Calculated properties

compound  symmetry  case  method  result
Ta2ThCaO8  No. 5  -  r²SCAN  compression modulus 142 GPa
Na2Rb2Se  No. 166  -  r²SCAN  compression modulus 7 GPa
LiNi2Be  Fm-3m  (210) surface, no spin  PBEsol  specific surface energy 1.95 J m-2
ThBaP2  No. 166  temperature: 300  Boltzmann equation in r²SCAN  lattice thermal conductivity (κxx + κyy + κzz)/3 at 300 K (r2SCAN, BTE) 6.98 W m-1 K-1; lowest directional κL at 300 K (r2SCAN, phonon BTE) 5.75 W m-1 K-1; ratio of largest to smallest principal lattice thermal conductivity at 300 K from the phonon Boltzmann equation at the r²SCAN level 1.32; mean relative phonon linewidth at 300 K (BTE, r2SCAN) 1.95 %; coherence fraction κC/(κP + κC) at 300 K from r2SCAN BTE calculations 1.30 %